Simulation summary

C dangling bond (backed by three C, a C on a Si site of the top layer) with P in place of the C near the interface of SiO2 on the polar faces of 4H-SiC (model 4), depth 1.1 Å in the 4H-SiC, SiO2 on Si-face (0001), interface 1 by hybrid DFT (HSE06) (remark: one site in one model; this method missed its lab check) -> isotropic P-31 hyperfine coupling of the atom with the most spin (charge state +1) 990.6 MHz